compound; symmetry; system; theory; remark; electron affinity [eV]
ordered In0.5Ga0.5Se0.5Te0.5; #156; two-dimensional (2D) nanosheet, 1-layer; HSE06@PBE; doubtful; 3.42
ordered Ga0.5Al0.5N; -; (11-20)-oriented film, thickness of about 8 Å, with substitution of the outermost Al by Sc; GGA-PBEsol; -; 2.38